* MgZn3Te4 in I-42m: r2SCAN fixed-lattice temperature coefficient of the bandgap dE_g/dT around 300 K using r2SCAN phonons -0.405 meV/K